trigonal Ag2Cu (space group P-3m1), Ni on the Ag site (Ni_Ag) (site 2 of 3), 1 of 24 replaced
functional: DFT (PBEsol)
substitution energy: 0.60 eV

tetragonal platinum(II) sulfide (space group P42/m), Zr on the Pt site (Zr_Pt) (site 1 of 3), 1 of 16 replaced
functional: DFT (r2SCAN)
substitution energy: -1.68 eV

NbW3S6Te2 (space group P3m1), I substituting for S (site 2 of 6), 1 in 18
functional: HSE06+D3(BJ)
substitution energy: 0.96 eV

NiAl2O4 (space group I41/amd), Rh substituting for Al, 1 in 8
functional: DFT (LDA)
remark: doubtful: it includes the strain energy of another functional's geometry
substitution energy: 5.78 eV

tetragonal Ti2PdAl8 (space group P4/mmm), Mg on the Ti site (Mg_Ti), 1 of 8 replaced
functional: DFT (r2SCAN)
remark: doubtful
substitution energy: 1.65 eV

β-diniobium carbide, Lu on the Nb site (Lu_Nb), 1 of 18 replaced
functional: r2SCAN+SOC
substitution energy: 1.03 eV

monoclinic Cd4SiSe6 (space group Cc), Sb on the Si site (Sb_Si), 1 of 4 replaced
functional: OFR2
remark: doubtful: it includes the strain energy of another functional's geometry
substitution energy: 1.93 eV

cubic niobium-tin, In on the Sn site (In_Sn), 1 of 8 replaced
functional: PET-OMAD-S (machine-learned potential)
substitution energy: 0.85 eV

indium vanadate-V, Ge on the In site (Ge_In), 1 of 4 replaced
functional: DFT (PBEsol)
substitution energy: 0.57 eV

CdSb2 (space group P-3m1), P substituting for Sb, 1 in 18
functional: DFT (PBEsol)
substitution energy: 0.28 eV

rhombohedral CoPtF6 (space group R-3), Ni on the Co site (Ni_Co), 1 of 4 replaced
functional: WC
remark: doubtful: it includes the strain energy of another functional's geometry
substitution energy: 0.12 eV

hexagonal calcium ruthenium trioxide (space group P6322), Y on the Ca site (Y_Ca), 1 of 6 replaced
functional: AM05
remark: doubtful: it includes the strain energy of another functional's geometry
substitution energy: -1.59 eV